First-principles data

Formula & Symmetry & Case & Functional & Result \\
\hline
orthorhombic NiGe & Pnma & (010) surface, 3.4 Å film & WC & density of electronic states g(E) within roughly 0.4 eV on either side of the Fermi level 0.711 states/eV per atom \\
ordered In$_{0.2}$Ga$_{0.2}$Al$_{0.6}$Sb & No. 8 & - & DFT-r2SCAN & ΔH$_f$ -0.24 eV per atom \\